First-principles data

compound & space group & system & theory & remark & specific surface energy [J m⁻²] \\
\hline
orthorhombic SrHN & Pnma & (110) facet, 10.4 Å film & vdW-DF-cx & doubtful: it includes the strain energy of another functional's geometry & 0.7 \\
monoclinic La$_3$PSe$_2$ & C2/m & (010) facet, 6.4 Å film & DFT (r2SCAN) & - & 1.2 \\
tetragonal BaAuNiSn$_2$ & P4/nmm & (100) facet, 7.0 Å film & hybrid DFT (HSE06) & doubtful: it includes the strain energy of another functional's geometry & 0.7 \\
tetragonal Y$_2$SbTe & P4/mmm & (110) facet, 9.2 Å film & DFT (r2SCAN) & - & 0.5 \\
tetragonal Fe$_4$Al$_3$Si & P4/mmm & (110) facet, 7.9 Å film & DFT (r2SCAN) & doubtful: it includes the strain energy of another functional's geometry & 1.8 \\
trigonal Rh$_2$Ga$_2$Ge & P$\bar{3}$m1 & (10$\bar{1}$0) facet, 10.7 Å film & r²SCAN+D3(BJ)-ATM & - & 1.7 \\
orthorhombic Ir$_2$NiCu$_2$Al$_5$ & Amm2 & (010) facet, 4.2 Å film & MACE-MPA-0 (machine-learned potential) & - & 1.5 \\
Cu4ScLa & P6/mmm & (10-10) surface plane, 3.7 Å film & PET-OMAD-S (machine-learned potential) & - & 1.6 \\
orthorhombic CuPdBiSe$_3$ & P2$_1$2$_1$2$_1$ & (001) facet, 13.3 Å film & hybrid DFT (HSE06) & - & 0.2 \\
orthorhombic Zr$_3$AlN & Cmcm & (110) facet, 6.4 Å film & DFT (PBEsol) & - & 2.2 \\
tetragonal NbFeNiGa & I$\bar{4}$m2 & (100) facet, 3.8 Å film & hybrid DFT (HSE06) & doubtful: it includes the strain energy of another functional's geometry & 2.3 \\
orthorhombic Mg$_2$YAu & Cmcm & (010) facet, 15.2 Å film & DFT (LDA) & doubtful: it includes the strain energy of another functional's geometry & 1.1 \\